First-principles data

Formula & System & Functional & Remark & Result \\
\hline
bare RuAl(110) & surface Ru atom (bonded to H, 6 Al and 4 Ru, and to C of the adsorbate; 0.1 Å above the adsorbate-free surface's top heavy atom) beside reacted AlMe2(OiPr) (split into C4H10AlO (on Al and Ru) and CH3 (on Ru)), coverage 1.00 per nm² & PBEsol ΔSCF on r2SCAN+rVV10 geometries & its lab check passed, but had no case like this; its calibration, in a metal, may not carry over; other products may be lower & E_B(Ru 3d5/2) (E_F = 0, calibrated to one experimental line) 278.80 eV \\
pristine Ru(0001) & surface Ru atom (bonded to 9 Ru, and to 2 C of the adsorbate; level with the adsorbate-free surface's top heavy atom; one of 2 alike) beside the adsorbed product of the step RuCp2 → C10H9Ru* + H* (RuCp2 dissociates at a C-H bond of a ring), areal coverage of 0.99 per square nanometer & r2SCAN ΔSCF on r2SCAN+rVV10 geometries & its lab check passed, but had no case like this; the product may have lower forms & E_B(Ru 3d5/2) (E_F = 0, calibrated to one experimental line) 279.73 eV; binding energy offset of the ruthenium 3d5/2 photoemission peak from the substrate's own peak -0.26 eV; initial-state part of BE(Ru 3d5/2) − BE(substrate Ru 3d5/2) -0.21 eV; final-state term of ΔE_B(Ru 3d5/2) relative to the substrate peak -0.05 eV \\
α-cristobalite SiO2(101) with 4.9 single silanols per nm² & Ru atom (in C7H11Ru; bonded to 5 C, and to 2 O of the surface) of the adsorbed product of the step O-H* + Ru(EtCp)(dmpd) → O-Ru(dmpd)* + EtCpH (dmpd = 2,4-dimethylpentadienyl), coverage 0.61 per nm² & r2SCAN ΔSCF on r2SCAN+rVV10 geometries & its lab check passed, but had no case like this; its calibration, in a metal, may not carry over; the product may have lower forms; less sure for a transition metal in a compound & Ru 3d5/2 binding energy (referenced to the vacuum level of the adsorbate-free surface, calibrated to one measured line) 286.54 eV \\